Computed values

Zn₅Mg₃O₈ (P3m1, No. 156), (112̄0) plane strained biaxially by +1%
functional: PBEsol
computed bandgap energy: 1.0 eV

NbTaO₅ (Imma, No. 74)
functional: PBEsol
computed bandgap energy: 1.8 eV

AlIn₄BN₆ (P3m1, No. 156)
functional: HSE06@PBE
computed bandgap energy: 1.1 eV

Ga₄Te₂SeS, atomically thin sheet, +2% uniaxial strain along the shortest lattice vector
functional: GLLB-SC
computed bandgap energy: 2.4 eV

BiMn₂SrO₆ (I4mm, No. 107), uniaxially strained by -2.4% along [100]
functional: PBEsol
computed bandgap energy: 0.0 eV

sodium yttrium tetrafluoride (R3̄m, No. 166), uniaxially strained by +0.5% along [0001]
functional: HSE06
computed bandgap energy: 8.8 eV

wurtzite boron nitride
functional: MS2
computed bandgap energy: 5.7 eV
observed: BN (hexagonal, P63/mmc): band gap 6.4 eV (approximate)

rutile titanium(IV) oxide (P4₂/mnm, No. 136), uniaxially strained by +3% along [110]
functional: HSE06
computed bandgap energy: 3.3 eV
observed: unstrained TiO2 (rutile, P42/mnm): band gap 3.0 eV (bulk)